Simulation summary

Task: estimate the LAK result for rhombohedral Al2AsIn3P4 (space group R3m).
Answer: electron effective mass 0.39 m_e

Q: What does r2SCAN give for LaCuO2 (space group P63/mmc)?
A: The electron effective mass is 0.86 m_e.